Computed values

| crystal | space group | case | theory | remark | result |
|---|---|---|---|---|---|
| monoclinic Ga2O3 | - | In–Mg complex (InGa–MgGa), charge -1, on the Ga site with 6 O at 1.94 to 2.07 Å | r2SCAN meta-GGA | - | Bader charge on a single O atom at 3.2 Å from the defect centre -1.34 e; avg. Bader charge (2 O sites, 3.3 Å from defect center) -1.33 e; Bader charge on a single O atom at 3.4 Å from the defect centre -1.30 e; Bader charge on a single Ga atom at 4.0 Å from the defect centre 1.99 e; Bader charge on a single Ga atom at 4.1 Å from the defect centre 2.00 e |
| SiO2(101) (α-cristobalite, single SiOH: 4.9 nm⁻²) | - | surface O atom (bonded to Si, and to Ni of the adsorbate; 0.2 Å below the adsorbate-free surface's top heavy atom) beside the adsorbed product of the step O-H* + Ni(acac)2 → O-Ni(acac)* + Hacac, coverage 0.61 per nm² | r²SCAN on r²SCAN+rVV10 geometries | the product may have lower forms | O Bader charge (ground state) -1.46 e; Q_Bader of O (final state, incl. core-hole charge) -0.83 e |
| TiN(111)–Hf0.5Zr0.5O2–TiN(111) sandwich structure with Hf0.5Zr0.5O2 in the orthorhombic phase | - | O atom (bonded to 2 Ti at 2.14 to 2.33 Å and 3 Zr at 2.22 to 2.37 Å; 2.4 Å from the defect's centre; 1.5 Å outside the electrode's outer plane that the polarization points towards) at a Ti vacancy (in the electrode's outer plane that the polarization points towards) in a stack | r2SCAN meta-GGA | one small model of the interface; atoms move off their sites; the stack's own moments are left out | O Bader charge (ground state) -1.44 e |
| hexagonal La2O3 | - | Hf–N complex (HfLa–NO), charge 0, on the O site with 4 La at 2.37 to 2.45 Å | r2SCAN meta-GGA | - | avg. Bader charge (3 O sites, 2.2 Å from defect center) -1.36 e; avg. Bader charge (3 La sites, 2.8 Å from defect center) 2.05 e; avg. Bader charge (3 O sites, 3.9 Å from defect center) -1.43 e; mean Bader charge on the 3 O atoms in the lower-valued of 2 groups at 4.0 Å from the defect centre -1.43 e; partial charge q from Bader analysis of one O atom 4.0 Å away from the defect center, the higher in signed value of 2 types there -1.37 e; avg. Bader charge (2 La sites, 4.2 Å from defect center) 2.10 e |
| hydroxylated monoclinic HfO2(001), with 7.6 bridging OH per nm² | - | surface O atom (bonded to H and 2 Hf; accepting an H bond from O, donating an H bond to O; 0.2 Å below the adsorbate-free surface's top heavy atom) beside reacted HCOOH (split into CHO2 (on Hf) and H (on O)), coverage 0.95 per nm² | r²SCAN on r²SCAN+rVV10 geometries | other products may be lower | O Bader charge (ground state) -1.35 e; Q_Bader of O (final state, incl. core-hole charge) -0.83 e |
| monoclinic ZrO2 | - | Ta–H complex (Ta_Zr–H_i), charge 0 | r2SCAN meta-GGA | - | Bader charge on a single O atom at 1.9 Å from the defect centre, the lower of 2 distinct values there -1.32 e; partial charge q from Bader analysis of one O atom 1.9 Å away from the defect center, the higher in signed value of 2 types there -1.26 e; Bader charge on a single O atom at 2.0 Å from the defect centre -1.26 e; Bader charge on a single O atom at 2.1 Å from the defect centre -1.33 e; Bader charge on a single Zr atom at 2.7 Å from the defect centre 2.65 e; Bader charge on a single O atom at 2.8 Å from the defect centre -1.28 e |
| hydroxyl-terminated wurtzite ZnO(0001) with bridging OH at a surface density of 5.6 nm⁻² | - | surface O atom (bonded to H and Zn; accepting an H bond from O; 0.6 Å above the adsorbate-free surface's top heavy atom) beside intact adsorbed SiMe3(NMe2), coverage 0.92 per nm² | r²SCAN on r²SCAN+rVV10 geometries | the slab has an unscreened polarization field; a bond of the surface opens | O Bader charge (ground state) -1.29 e; Q_Bader of O (final state, incl. core-hole charge) -0.83 e |
| bixbyite In2O3 | Ia-3, no. 206 | Si–Ti complex (SiIn–TiIn), charge +2, on the In site with 6 O at 2.13 to 2.23 Å | r2SCAN meta-GGA | - | Bader charge on a single O atom at 2.9 Å from the defect centre -1.28 e; Bader charge on a single In atom at 2.9 Å from the defect centre 1.94 e; Bader charge on a single In atom at 3.1 Å from the defect centre 1.94 e; Bader charge on a single O atom at 3.2 Å from the defect centre -1.49 e; Bader charge on a single O atom at 3.5 Å from the defect centre -1.24 e; Bader charge on a single In atom at 4.1 Å from the defect centre 1.92 e |
| clean bixbyite Y2O3(111) surface | - | O atom (bonded to Mo) of intact adsorbed MoO2Cl2, coverage 0.52 per nm² | r²SCAN on r²SCAN+rVV10 geometries | partly dissociated, with a bond stretched by over 18%; at best metastable, as a reacted form is lower | O Bader charge (ground state) -0.74 e |
| hafnium zirconium oxide HfZrO4 | Pc, no. 7 | Ta–vacancy complex (TaHf–VZr), polar orthorhombic phase, Hf and Zr in alternate (001) planes, charge -3 | r2SCAN meta-GGA | - | Bader charge on a single O atom at 3.0 Å from the defect centre -1.23 e; Bader charge on a single Zr atom at 3.0 Å from the defect centre 2.63 e; Bader charge on a single O atom at 3.1 Å from the defect centre -1.28 e; Bader charge on a single O atom at 3.2 Å from the defect centre -1.30 e; Bader charge on a single Zr atom at 3.3 Å from the defect centre 2.62 e; Bader charge on a single O atom at 3.6 Å from the defect centre -1.32 e |
| bare a-Al2O3 surface | - | surface O atom (bonded to 2 Al, and to Ga of the adsorbate; 0.2 Å below the adsorbate-free surface's top heavy atom) beside reacted GaMe3 (split into C2H6Ga (on O) and CH3 (on Al)), coverage 0.90 per nm² | r²SCAN on r²SCAN+rVV10 geometries | one small patch, and a learned potential made the glass; other products may be lower | O Bader charge (ground state) -1.54 e; Q_Bader of O (final state, incl. core-hole charge) -0.89 e |